First-principles data

According to r²SCAN with spin-orbit coupling, the sodium thallium iridium fluoride NaTl2IrF6 [Fm-3m] has a split-off energy of the valence edge in r2SCAN of 0.734 eV, a spin splitting at the valence edge in r2SCAN of 0.000 meV, a Rashba coefficient of the valence edge in r2SCAN of 0.00 eV Å, a spin splitting at the conduction edge in r2SCAN of 0.000 meV and a Rashba coefficient of the conduction edge in r2SCAN of 0.00 eV Å.